formula, symmetry, case, functional, remark, result
Heusler HfPd2Al, Fm-3m, -, PBEsol+DMFT, -, largest paramagnetic-state d-shell local moment at long times 0.022 Bohr magnetons; maximum equal-time d-shell moment 0.784 Bohr magnetons; quasiparticle mass enhancement 1/Z 1.014
Ti2Se, P63/mmc, -, PBEsol+DMFT, -, largest paramagnetic-state d-shell local moment at long times 0.100 Bohr magnetons; maximum equal-time d-shell moment 1.632 Bohr magnetons; quasiparticle mass enhancement 1/Z 1.214
PtPd2, P-3m1, "biaxial ε∥ = +1%, (0001) plane", PBEsol+DMFT, -, largest paramagnetic-state d-shell local moment at long times 0.099 Bohr magnetons; maximum equal-time d-shell moment 0.728 Bohr magnetons; quasiparticle mass enhancement 1/Z 1.118
HfRuC, P-62m, -, PBEsol+DMFT, -, largest paramagnetic-state d-shell local moment at long times 0.098 Bohr magnetons; maximum equal-time d-shell moment 1.509 Bohr magnetons; quasiparticle mass enhancement 1/Z 1.100
TiPtSi, F-43m, at 6 GPa, PBEsol+DMFT, -, largest paramagnetic-state d-shell local moment at long times 0.000 Bohr magnetons; maximum equal-time d-shell moment 1.575 Bohr magnetons
Cu2TiP2, P-3m1, same cell size and shape as Cu2HfP2, PBEsol+DMFT, -, largest paramagnetic-state d-shell local moment at long times 0.121 Bohr magnetons; maximum equal-time d-shell moment 1.581 Bohr magnetons; quasiparticle mass enhancement 1/Z 1.154
Mo2N, P63/mmc, -, PBEsol+DMFT, -, largest paramagnetic-state d-shell local moment at long times 0.132 Bohr magnetons; maximum equal-time d-shell moment 1.726 Bohr magnetons; quasiparticle mass enhancement 1/Z 1.132
TiTa2CN2, P-3m1, -, PBEsol+DMFT, -, largest paramagnetic-state d-shell local moment at long times 0.130 Bohr magnetons; maximum equal-time d-shell moment 1.430 Bohr magnetons; quasiparticle mass enhancement 1/Z 1.112
NbW2, Fd-3m, -, PBEsol+DMFT, -, largest paramagnetic-state d-shell local moment at long times 0.151 Bohr magnetons; maximum equal-time d-shell moment 1.742 Bohr magnetons; quasiparticle mass enhancement 1/Z 1.061
Ta3NbC2N2, Pmm2, -, PBEsol+DMFT, -, largest paramagnetic-state d-shell local moment at long times 0.070 Bohr magnetons; maximum equal-time d-shell moment 1.638 Bohr magnetons; quasiparticle mass enhancement 1/Z 1.024
Mn3BiI3, Pm, -, PBEsol+DMFT, not the ground state, largest paramagnetic-state d-shell local moment at long times 4.846 Bohr magnetons; maximum equal-time d-shell moment 4.862 Bohr magnetons
SbRuO3, R3c, -, PBEsol+DMFT, -, largest paramagnetic-state d-shell local moment at long times 0.209 Bohr magnetons; maximum equal-time d-shell moment 1.348 Bohr magnetons; quasiparticle mass enhancement 1/Z 1.262
L21 VCo2Al, -, -, PBEsol+DMFT, -, largest paramagnetic-state d-shell local moment at long times 0.576 Bohr magnetons; maximum equal-time d-shell moment 1.852 Bohr magnetons; quasiparticle mass enhancement 1/Z 1.998
Co2NiCdN, P4/mmm, -, PBEsol+DMFT, -, largest paramagnetic-state d-shell local moment at long times 0.871 Bohr magnetons; maximum equal-time d-shell moment 1.555 Bohr magnetons; quasiparticle mass enhancement 1/Z 3.063
Nb2Au, I4/mcm, -, PBEsol+DMFT, -, largest paramagnetic-state d-shell local moment at long times 0.111 Bohr magnetons; maximum equal-time d-shell moment 1.773 Bohr magnetons; quasiparticle mass enhancement 1/Z 1.137
monoclinic aluminum niobate, -, -, PBEsol+DMFT, -, largest paramagnetic-state d-shell local moment at long times 0.000 Bohr magnetons; maximum equal-time d-shell moment 1.372 Bohr magnetons